Calculated properties

We ran r²SCAN+rVV10 on the reaction Hf(OtBu)4 → C16H35HfO4* + H* (by C-H scission; Hf(OtBu)4 = tetrakis(tert-butoxo)hafnium) at a full inhibitor layer of pyridine (bound by pyridine → C5H4N* + ½ H2; 4.7 per nm²) on pristine W(110) (1.48 nm² surface unit cell) (remark: the inhibitors move aside, over an unknown barrier) and found that its partial charge of the reacting W atom at the transition state from Bader analysis is 0.30 e, its partial charge of the reacting C atom at the transition state from Bader analysis is -0.29 e and its partial charge of the reacting H atom at the transition state from Bader analysis is -0.17 e.